Simulation summary

According to MN12-SX, Nb2MoO8 (P1, triclinic) ((001) plane strained biaxially by +1.6%) has a calculated electronic band gap of 3.80 eV.

According to HSE06, FeCu2Al4 (I4/mmm) has a density of states within about 0.2 eV of the Fermi energy of 0.361 states/eV per atom.

At the MS-PBEl level, MgP2O6 (P-31m) shows a CBM effective mass of 0.44 m₀.

At the r2SCAN+rVV10 level, ordered Sn0.5Ge0.5Se0.5Te0.5 (P2_1/m, monoclinic) (+2% [010] uniaxial strain) (remark: without LO-TO splitting) shows an ω_max(Γ) of 202 1/cm.

According to PBEsol, HgZnCdSe3 (Cc, monoclinic) (+1% [010] uniaxial strain) (remark: without LO-TO splitting) has an ω_max(Γ) of 209 1/cm.

At the HSE06 level, W2Nb5 (R-3m) shows a density of states within about 0.2 eV of the Fermi energy of 0.891 states/eV per atom.

According to HSE06, ordered Zn1.5Cd0.5InPN4 (P1, triclinic) has a calculated electronic band gap of 2.39 eV.

At the PBEsol level, Cu2SiS2Te (Imm2, orthorhombic) (under 8 GPa) (remark: without LO-TO splitting) shows an ω_max(Γ) of 561 1/cm.